Simulation summary

PBE0 gives orthorhombic BaBr2 (space group Pnma) a calculated energy band gap of 6.24 eV.